Simulation summary

| compound | symmetry | system | method | remark | result |
|---|---|---|---|---|---|
| the second transition state in the aqueous oxidation of the Si-Si bond of SiH(OH)2-SiH3 (a cluster model of silicon) by peracetic acid | - | 3 further explicit waters, etchant at 1 mol/L, multistep oxidation; at this point: Si-O forms, Si-Si breaks, O-O breaks and H transfer | ωB97M-V/SMD//B3LYP-D4 | - | WBI of the Si–Si bond to the leaving group 0.79; intrinsic atomic orbital (IAO) charge on the Si center 1.30 e; IAO charge on the leaving Si 0.29 e |
| substrate-free ultrathin film of anatase-type TiO2 (parent space group I41/amd, (001) orientation, 6 cation layers) | - | (2×2) surface cell, 3 × (O → NH) substitution per face per 57 Å² | PBEsol on r2SCAN+rVV10 geometries | not checked against measurements | surface formation energy (mean of both faces, relative to the crystal and free NH3 and H2O at 0 K) 1.73 J/m²; energy of reaction of the bare film with NH3 to release H2O, per O replaced by NH (exothermic if negative) 0.751 eV |
| Mo(321) slab with adsorbed atomic B | - | - | rev-vdW-DF2 | - | minimum adsorbate–surface B–Mo distance 2.15 angstrom |
| amorphous InGaZnO4 | - | O atom (bonded to 2 Ga and 1 Zn; 3.72 Å from the defect) at an O vacancy holding one H (charge +1; as H on metal; the missing O was bonded to 2 Ga and 1 Zn; nearest metals Ga at 1.8 Å, Zn at 1.8 Å, Ga at 2.9 Å, Zn at 3.8 Å and Ga at 3.9 Å) | r²SCAN | such values missed their lab check; a learned potential made the glass | nuclear quadrupole coupling constant C_Q of ¹⁷O 4.78 MHz; asymmetry ηQ of the quadrupole coupling tensor 0.41 |
| diamond cubic Si | Fd-3m | Hf on Si's site, neutral, Hf relaxed off the site | HSE06 (partly with r2SCAN force constants) + T-matrix | not checked against measurements; from a small supercell, whose images affect the defect strongly | phonon frequency at the scattering resonance 1.4 THz |
| non-crystalline In–Ga–Zn oxide with [In]:[Ga]:[Zn] = 1:3:2 | - | O atom (bonded to 3 In and 1 Zn at 1.94 to 2.25 Å), defect-free, melt-quenched sample 3 | LAK on r2SCAN geometries | such values missed their lab check; a learned potential made the glass | nuclear quadrupole coupling constant C_Q of ¹⁷O 1.79 MHz |
| Sr-substituted polar orthorhombic ZrO2 with Sr on 3.12% of cation sites and 1.56% of the O sites vacant to compensate it | - | (001) film, -2% biaxial strain, Zr31SrO63 SQS cell, homogeneous polarization switching via Pbcm with O crossing the cation planes | HSE06 on r2SCAN+rVV10 geometries | not checked against measurements | energy barrier to polarisation reversal, ΔEb 140.8 meV per formula unit |
| zinc-blende gallium arsenide | - | Al_Ga, electrically neutral, 1x10^20 defects/cc | HSE06 (partly with r2SCAN force constants) + T-matrix and Boltzmann transport | the same calculation in r2SCAN missed its lab check | phonon thermal conductivity kph at 300 K for a Casimir length of 20 nm 6.84 W m-1 K-1; phonon thermal conductivity kph at 300 K for a Casimir length of 100 nm 15.0 W m-1 K-1; phonon thermal conductivity kph at 300 K for a Casimir length of 1000 nm 28.3 W m-1 K-1 |
| gas-phase dissociative electron attachment e⁻ + FeCpMe(CO) → FeMe(CO) + Cp⁻ | - | - | ωB97M-V//ωB97X-D3(BJ) | not checked against measurements | 0 K thermochemical threshold energy 1.22 eV |
| gaseous WI5 | - | name: tungsten pentaiodide | r2SCAN-D4//ωB97X-D3(BJ) | not checked against measurements | ionization energy without geometry relaxation 7.47 eV; EA (adiabatic) 3.50 eV |
| α-quartz silica | #154 | N_O–Na_i pair, charge +1, C1 symmetry, local vibrational mode: the highest of 2, an asymmetric Si-N-Si stretch, in a phonon gap | PBEsol at r2SCAN's lattice | its lab check passed, but had no case like this | harmonic vibrational frequency 1007 cm^-1 |
| non-crystalline In–Ga–Zn oxide with [In]:[Ga]:[Zn] = 3:1:1 | - | O atom (bonded to 3 In and 1 Zn; 3.96 Å from the defect) at an O vacancy holding one H (charge +1; as H on metal; the missing O was bonded to 1 In and 3 Zn; nearest metals Zn at 2.0 Å, Zn at 2.1 Å, Zn at 2.4 Å, In at 2.5 Å and In at 3.0 Å) | LAK on r2SCAN geometries | such values missed their lab check; a learned potential made the glass | nuclear quadrupole coupling constant C_Q of ¹⁷O -2.12 MHz |
| lutetium-doped wurtzite AlN (16.7% of cation sites) | - | (0001) layer biaxially strained by 0%, one Al40Lu8N48 quasirandom cell, no configurational averaging | HSE06 on r2SCAN+rVV10 geometries | this method missed its lab check | calculated energy gap (counting any defect levels) 4.92 eV |
| wurtzite gallium nitride | - | Au_i, spin-polarized, total moment 0 μB at charge state +1 and 1 μB at charge state 0, not the lowest-energy structure but a metastable one at charge state +1 | HSE06 | such energies were too low in their lab check | vertical defect-to-conduction-band transition energy, initial charge 0 1.14 eV; vertical photoluminescence energy for hole capture at charge 0 2.07 eV |
| ferroelectric LiTaO3 | R3c | Y on Ta's site | r2SCAN with HSE06 band edges | a further charge may be stable | upper limit of the stable charge-state range 2 e; lowest stable net charge -2 e |
| pristine tungsten (110) substrate | - | Cl atom (bonded to 3 W of the surface) of reacted SiMe3Cl (split into C3H9Si (on W) and Cl (on W)), areal coverage of 0.88 per square nanometer | r2SCAN on r2SCAN+rVV10 geometries | other products may be lower | ground-state q_Bader(Cl) -0.66 e; final-state Bader charge of Cl, including the core-hole charge -0.14 e; ΔN_Bader of the adsorbate (core-hole state minus ground state, overestimates charge transfer) 0.52 |
| O-substituted monolayer MoS2 (5.7 S replaced per nm², 2 O per replaced S) | - | reaction S(surface) + 2 H2O(g) → 2 O(surface) + H2S(g) + H2(g), in-plane supercell area: 1.40 nm2 | r2SCAN+rVV10 | not checked against measurements; a rebuilt layer, which a real surface needn't reach | average reaction energy from zero to this coverage 2.48 eV; average reaction energy from 2.9 per nm² to this coverage 1.94 eV |
| perovskite CaTiO3:Hf (1 Hf_Ti per 8 f.u.) | - | stress-free, space group P1, pseudocubic axes a ≤ b ≤ c | LDA | not checked against measurements; functionals disagree on how polar it is; the cell is polar, so this may be a frozen ferroelectric's response; includes local shifts around the defects | P_ionic from formal oxidation states 4.1 μC cm⁻² |
| a-HfO2 (6.7 OH/nm²) | - | reaction O-[C5H13O2Si]* + Hf(NEtMe)4 → O-Hf(NEtMe)3* + [C5H13O2Si]NEtMe* (Hf(NEtMe)4 = tetrakis(ethylmethylamido)hafnium) at a full inhibitor layer of trimethoxy(propyl)silane (bound by Si(nPr)(OMe)3 + H* → SiC5H13O2* + CH4O; 2.5 per nm²), less one molecule per cell,, surface cell area 1.19 nm², p = 10 Pa | transition-state theory on rev-vdW-DF2//r2SCAN+rVV10 | not checked against measurements; an unconfirmed saddle; crowded by its periodic images; one patch of a glass that a learned potential made; with estimated vibrations | log10 of the first-order rate constant for reaction of the adsorbed species, in s⁻¹, at 250 °C -8.3 |
| dissociation of SiH2Cl2* into SiHCl2* and H* on the Si-terminated C54 TiSi2(111) surface precovered with 8.8 Br atoms/nm² | - | periodic surface cell of 1.36 square nanometres | harmonic transition-state theory on rev-vdW-DF2 | this method missed its lab check on clean surfaces' barriers; the surface itself rearranges; the layer rearranges into a higher form than its reference, and a lower one may exist; an adsorbed state may be short-lived; the layer has a lower arrangement that the search missed; counts from the reactant's rearranged layer; the top may be too high, as its layer is in a higher form than the reactant's; the search may have missed a lower arrangement of the layer; may include a further rebuilding of the surface; the layer is metastable | 300 °C reverse rate constant per site at unit coverages, log10(k/s⁻¹) 0.8 |
| interstitial O in a stack of orthorhombic Hf0.5Zr0.5O2 between W(001) electrodes with 6.0 more O per nm² | - | 7.5×10¹³ cm⁻² in the outer plane of the electrode at interface 2 | PBEsol | one site in one model; includes a wider rearrangement of the stack; only its sign was checked against measurements | ΔΦe, positive for increasing effective work function -0.04 eV |
| gas-phase dissociative ionization e⁻ + Zr(OiPr)4 → Zr(OiPr)3 + OiPr⁺ (rearranged) + 2 e⁻ | - | - | PBE0-D3(BJ)//ωB97X-D3(BJ) | not checked against measurements | 0 K thermochemical threshold energy 10.43 eV |
| loss of CO from W(CO)5(OH2) to give W(CO)4(OH2) in the gas phase | - | - | B2GP-PLYP-D3(BJ)//ωB97X-D3(BJ) | not checked against measurements | BDE at 0 K 1.75 eV |
| wurtzite GaN with Be on 12.5% of the cation sites and Hf on 12.5% of the cation sites | - | stress-free, one quasi-random Ga36Be6Hf6N48 cell | LDA | not checked against measurements | κ⊥ (static, perpendicular to c, fixed strain) 10.74; static dielectric constant parallel to c at constant strain, ε∥^S 14.09 |
| 4H-silicon carbide | - | O_C–Vac_Si pair, 4H polytype, charge -1, spin 1/2, on the hexagonal site of C and the quasi-cubic site of Si, about C1 symmetry, nucleus: C with 3 Si at 1.83 to 1.84 Å, with the most spin | r2SCAN on HSE06 geometries | in a test radical the isotropic part was over 25% off the all-electron value | ¹³C isotropic hyperfine parameter a_iso 160 MHz; dipolar part of the ¹³C hyperfine interaction, (A∥ − A_iso)/2 58.1 MHz |
| DEA reaction of an isolated Fe(PF3) molecule yielding Fe⁻ and neutral PF3 | - | - | r2SCAN-D4//ωB97X-D3(BJ) | not checked against measurements; a ground state's spin is unsure | 0 K thermochemical threshold energy 0.33 eV |
| aqueous cleavage of the Si-N bond of SiCl(OH)2-NHSiH3 (a cluster model of nitride with leftover Cl) by acid hydrolysis with H3O⁺ | - | microsolvated by 3 extra waters, 1 mol/L etchant, associative route | ωB97M-V/SMD//B3LYP-D4 | this method missed its lab check; ωB97M-V's Si-N barriers are far below those from measured etch rates | gas-phase electronic term ΔE‡_gas of the Gibbs energy of activation at 25 °C -73.3 kJ mol⁻¹; solvation contribution to the Gibbs free energy of activation (implicit solvent, 25 °C) 52.0 kJ mol⁻¹; ΔZPE term of the free-energy barrier ΔG‡ at 25 °C 17.5 kJ mol⁻¹; thermal enthalpy term in the activation free energy at 25 °C -3.6 kJ mol⁻¹; entropic barrier −TΔS‡ at 25 °C 61.5 kJ mol⁻¹ |
| an O vacancy in amorphous In-Ga-Zn oxide (In:Ga:Zn = 4:1:1) | - | 174-atom sample no. 2 | HSE06 + transition-state theory with r2SCAN prefactors | a learned potential made the glass; not checked against measurements; the highest saddle's energy is only estimated; corrected for the glass's own relaxation | activation energy of diffusion for the defect in the +2 charge state, 100–400 °C 1.48 eV; log₁₀(D₀ / cm² s⁻¹) for charge state +2, 100–400 °C -1.6 |
| gaseous AlMe2(NH2) | - | name: amidodimethylaluminium | PBE0-D3(BJ)//ωB97X-D3(BJ) | - | ionization energy without geometry relaxation 9.34 eV |
| H adatom on Ir(111) already carrying 15.5 Zn atoms/nm² | - | periodic surface cell of 1.03 square nanometres | rev-vdW-DF2 | - | minimum adsorbate–surface H–Zn distance 1.89 angstrom |
| solid Al(OtBu)3(C2H7N) (C2H7N has SMILES CNC) | - | molecular crystal, space group P21/c, 4 formula units per primitive cell, hypothetical packing copied from the Ga analogue, an ordered model of a disordered crystal | PBE0-D4//rev-vdW-DF2 | the same calculation in rev-vdW-DF2 missed its lab check on differences between like compounds | static energy of sublimation ΔE_sub, phonons and molecular vibrations excluded 101.9 kJ mol⁻¹; enthalpy of sublimation at 298 K, estimated as the static sublimation energy minus 2RT 96.9 kJ mol⁻¹; static sublimation energy (D4 dispersion term only) 105.1 kJ mol⁻¹ |
| [Cu(H2P2O7)(H2O)5] species in an aqueous medium | - | octahedral, doublet, ligand bound by 1 phosphoryl O, protonated at phosphoryl O ×2; ligand, in any protonation state: pyrophosphate | B3LYP-D4/C-PCM with no outer waters | - | r(O–H) for the most positive H 0.972 angstrom; ZPE correction 463.7 kJ mol⁻¹; Cu coordination number 6 |